1. monoclinic W$_2$Zr$_3$O$_{10}$ (P2$_1$/c, #14): HSE06 computed smallest valence-to-conduction band separation at the same k-point 0.99 eV, crystallographic density D$_x$ 7.37 g/cc, signed distance to the hull of all other phases (positive above) 50 meV atom⁻¹
2. BaLaO2 (R-3m): r2SCAN+rVV10 average volume per atom 18.7 Å^3/atom
3. monoclinic MoAlPO$_7$ (P2$_1$/c, #14): r2SCAN+rVV10 average volume per atom 12.0 Å^3/atom
4. BaSn2As2 (P63/mmc), (0001) surface: r2SCAN+rVV10 ionisation energy 4.07 eV